Formula; Theory; Remark; Standard electrode potential vs SHE [V]
electrode reaction [WOF3(H2O)2](aq) + e⁻ → [WF3(OH)2(H2O)]⁻(aq); PBE0-D3(BJ)/SMD//B3LYP-D4 with no outer waters and a literature proton hydration energy; "the same calculation in ωB97M-V/SMD missed its lab check; the method's mean absolute error on like measurements is 0.38 V; a species may have a lower form"; -1.07
aqueous half-reaction [GeCl(OH)3] + 2 e⁻ ⇌ [GeOCl(OH)]²⁻ + H2O; ωB97M-V/SMD//B3LYP-D4 with no outer waters and a literature proton hydration energy; "this method missed its lab check; the method's mean absolute error on like measurements is 0.49 V"; -0.93